* P42/mnm IrO2(100) on Fd-3m ZnAl2O4(110): r2SCAN+rVV10 shortest distance across 1.80 Å, interface dipole -0.0493 eV
* NbSi$_2$(10$\bar{1}$1) (P6$_2$22) deposited on InGaSb$_2$(100) (P$\bar{4}$m2) [zincblende (110)]: r2SCAN+rVV10 shortest distance across 2.60 Å, interface dipole 0.104 eV
* NiAl(110) (Pm$\bar{3}$m) deposited on TaN(10$\bar{1}$0) (P$\bar{6}$2m): r2SCAN+rVV10 shortest distance across 1.96 Å
* In(101) (I4/mmm) deposited on CuFeO$_2$(01$\bar{1}$2) (R$\bar{3}$m): r2SCAN+rVV10 shortest distance across 2.25 Å, interface dipole -0.755 eV
* Mg(10$\bar{1}$1) (P6$_3$/mmc) deposited on LaCuOS(101) (P4/nmm): r2SCAN+rVV10 shortest distance across 2.00 Å, interface dipole 0.589 eV
* CoGe$_2$(111) (Cmce) deposited on ScAlN$_2$(100) (Pmc2$_1$) [wurtzite (11-20)]: r2SCAN+rVV10 shortest distance across 1.91 Å, interface dipole 3.41 eV
* La(0001) (P6$_3$/mmc) deposited on HfO$_2$(101) (P4$_2$/nmc): r2SCAN+rVV10 shortest distance across 2.73 Å, interface dipole 0.604 eV
* MoP(0001) (P$\bar{6}$m2) deposited on BaO(100) (Fm$\bar{3}$m): r2SCAN+rVV10 shortest distance across 2.16 Å, interface dipole 3.23 eV
* Cu$_6$Sn$_5$(110) (C2/c) deposited on CaS(100) (Fm$\bar{3}$m): r2SCAN+rVV10 shortest distance across 2.27 Å, interface dipole 1.15 eV
* GeO$_2$(100) (P4$_2$/mnm) deposited on Sr$_3$P$_4$(100) (Fdd2): r2SCAN+rVV10 shortest distance across 2.36 Å
* Co$_2$Si(001) (Pnma) deposited on K$_2$S$_3$(010) (Cmc2$_1$), lattice match 3: r2SCAN+rVV10 shortest distance across 2.10 Å, interface dipole 0.923 eV
* V$_3$Si(100) (Pm$\bar{3}$n) deposited on SrSi$_6$N$_8$(100) (Imm2): r2SCAN+rVV10 shortest distance across 1.91 Å, interface dipole -1.07 eV
* Co(111) (Fm$\bar{3}$m) deposited on Ge$_2$Sb$_2$Te$_5$(0001) (P$\bar{3}$m1): r2SCAN+rVV10 shortest distance across 2.63 Å, interface dipole 0.971 eV
* Pm-3m K3OI(100) on P-43m Cu3VS4(100): r2SCAN+rVV10 shortest distance across 1.80 Å
* MoP(0001) (P$\bar{6}$m2) deposited on CoAl$_2$O$_4$(111) (Fd$\bar{3}$m): r2SCAN+rVV10 shortest distance across 2.02 Å, interface dipole -1.11 eV
* CaWO$_4$(001) (I4$_1$/a) deposited on Cu$_3$NbS$_4$(110) (P$\bar{4}$3m), lattice match 2: r2SCAN+rVV10 shortest distance across 1.88 Å
* Ta$_2$C(10$\bar{1}$0) (P$\bar{3}$m1) deposited on HfO$_2$(010) (Pbca): r2SCAN+rVV10 shortest distance across 1.56 Å, interface dipole 1.28 eV
* Nd$_2$O$_2$S(0001) (P$\bar{3}$m1) deposited on Si(111) (Fd$\bar{3}$m), lattice match 4: r2SCAN+rVV10 shortest distance across 1.73 Å
* Ag(100) (Fm$\bar{3}$m) deposited on Ca$_4$P$_2$O(001) (I4/mmm): r2SCAN+rVV10 shortest distance across 2.76 Å, interface dipole 1.95 eV
* Cmcm ZrSi2(010) on Fm-3m BaF2(111): r2SCAN+rVV10 shortest distance across 2.13 Å, interface dipole 2.17 eV
* Bi$_{12}$GeO$_{20}$(110) (I23) deposited on Si(111) (Fd$\bar{3}$m): r2SCAN+rVV10 shortest distance across 1.65 Å
* Ni(111) (Fm$\bar{3}$m) deposited on Se(10$\bar{1}$0) (P3$_1$21): r2SCAN+rVV10 shortest distance across 2.25 Å, interface dipole 0.108 eV
* CoPt(001) (P4/mmm) deposited on BaO$_2$(001) (I4/mmm): r2SCAN+rVV10 shortest distance across 1.83 Å, interface dipole -0.354 eV
* Fm-3m Cu(110) on Pnma YF3(010): r2SCAN+rVV10 shortest distance across 2.19 Å, interface dipole 0.904 eV